Computed values

With r2SCAN, we obtain for HfTaNi4 in Imma, orthorhombic an unscreened free-electron (Drude) plasma energy of 3.98 eV, a smallest eigenvalue of the unscreened plasma frequency tensor of 2.97 eV, a lowest plasmon energy of 12.08 eV, a percentage of solar radiation absorbed by an opaque slab of 50 %, a luminous transmittance T_lum for a 10 nm thin film of 27 % and a width of the hyperbolic frequency range of 0.00 eV.
Calculations on CaLaCu4 in Immm, orthorhombic with r2SCAN yield a product of resistivity and electron mean free path along the least favourable axis of 17.4 ×10⁻¹⁶ Ω m².
Calculations on NbNi4Ir in F-43m, cubic with r2SCAN yield a formation energy per atom of -0.28 eV atom⁻¹.
With r2SCAN, we obtain for Sc6SbSe5 in C2/m, monoclinic (remark: metallic, and in good metals electrons carry most of the heat) a Pugh's ratio B/G of 1.87, a longitudinal wave velocity of 5.28 km s⁻¹, a sound velocity v_T (shear mode) of 2.95 km s⁻¹, an average speed of sound of 3.28 km s⁻¹, a Θ_D of 353 K and a κ_min of 0.81 W/m-K.